Computed values

With r²SCAN+rVV10, we obtain for a (201) slab of GeTe6V (space group C2/m) (terminated by a half layer of Te over Te, Te, a half layer of Te and V) an atom-projected moment m of the V atoms closest to the surface of 1.41 Bohr magnetons. With HSE06, we obtain for a (100) slab of β-antimony tetroxide (terminated by a half layer of Sb over O, from the bulk band edges) an E_vac − E_CBM of 3.02 eV.